Simulation summary

When the boron–hydrogen complex (B_{Ga}–H_{i}) in zinc blende gallium(III) arsenide (charge 0, spin 1/2, about C3v symmetry, nucleus: As with 4 Ga at 2.44 to 2.46 Å, 3.74 Å from the atom with the most spin, mean of 3 alike) is calculated with HSE (remark: the isotropic part lacks core polarization; in a test radical the isotropic part was over 25% off the all-electron value), the ⁷⁵As isotropic hyperfine coupling constant a_iso is 50.5 MHz and the ⁷⁵As anisotropic hyperfine constant b (A∥ = a + 2b) is 9.23 MHz.